DFT results

1. Li2BaAs2 (I4/mmm, No. 139), (100) surface, slab thickness = 13.5 Å: WC calculated band gap Eg 0.26 eV
2. Y4ScAu5 (P4/mmm, No. 123), (110) surface, slab thickness = 9.9 Å: HSE06 calculated band gap Eg 0.00 eV